Calculated properties

harmonic transition-state theory on rev-vdW-DF2 run on *CH3C(CH3)CH3 → *CH3C(CH2)CH3 + *H over Ru(0001) (remark: this method missed its lab check on barriers; the saddle is mainly another motion than the bond's breaking) finished: log10 of the forward rate constant in s⁻¹ at 200 °C = 9.2, log10 of the forward rate constant in s⁻¹ at 300 °C = 9.9, log10 of the forward rate constant in s⁻¹ at 400 °C = 10.3, log10 of the site-normalized backward rate constant in s⁻¹ at unit coverages, 300 °C = 2.3